First-principles data

Ga5Cu2Ba (Immm) by PBEsol (remark: without LO-TO splitting) → ω_max(Γ) 267 1/cm
CSe2 (Cmce) by r²SCAN+D3(BJ) (remark: without LO-TO splitting) → ω_max(Γ) 1313 1/cm
Zn2Hg4MgS7 (Imm2) by SevenNet-l3i5+D3(BJ) (machine-learned potential) (remark: without LO-TO splitting) → ω_max(Γ) 360 1/cm
Cd5Se4Te (R3m) by SevenNet-0 (machine-learned potential) (remark: without LO-TO splitting) → ω_max(Γ) 176 1/cm